Task: estimate the GW (G₀W₀@PBE) result for HfSSe in P3m1.
Answer: calculated min. direct gap 2.381 eV